DFT results

sillimanite (Al2SiO5), Al antisite on the Si site, at the chemical potential limit most favorable to the defect / r2SCAN with HSE06 band edges / defect formation energy of the +1 charge state for E_F at the valence band edge 2.34 eV / defect formation energy of the 0 charge state for E_F at the valence band edge 2.14 eV / defect formation energy of the -1 charge state for E_F at the valence band edge 3.77 eV
C6H8Ag2N4O6S (P-1, no. 2), (100) slab, top layer H, then O (out of HO), H (out of HO) and O / r2SCAN+rVV10 / cleavage energy 36.9 meV/Å^2 / energy of the lowest unoccupied surface state below the CBM 0.17 eV / direction-averaged surface stress (tensile positive) 0.1 N/m
SrCu2O2 (I41/amd), interstitial H, in the growth that favours it most / r2SCAN with HSE06 band edges / defect formation energy of the +1 charge state for E_F at the valence band edge 0.46 eV / defect formation energy of the 0 charge state for E_F at the valence band edge 2.28 eV / defect formation energy of the -1 charge state for E_F at the valence band edge 4.43 eV
K4BeP2 (R-3m), C on P's site / r2SCAN+rVV10 with HSE06 band edges / no. of unpaired e⁻ (charge +1) 2 / no. of unpaired e⁻ (charge 0) 1 / no. of unpaired e⁻ (charge -1) 0.00
Al3TmC3 (P63/mmc, no. 194), vacant Al site, Wyckoff position 4f (1/3, 2/3, 0.63), most favorable growth conditions for the defect / r2SCAN with HSE06 band edges / formation energy ΔE_f with the Fermi level at the center of the bandgap 4.16 eV
cadmium germanium phosphide chalcopyrite, P-site O, at the chemical potential limit most favorable to the defect / r2SCAN with HSE06 band edges / formation energy ΔE_f with the Fermi level at the center of the bandgap 2.01 eV
CrCl2F (Immm, no. 71) / HSE06 / theoretical monolayer band gap 3.87 eV
RuYNaH6 (F-43m, no. 216), vacant H site / r2SCAN with HSE06 band edges / no. of unpaired e⁻ (charge +1) 0.00 / no. of unpaired e⁻ (charge 0) 1 / no. of unpaired e⁻ (charge -1) 0.00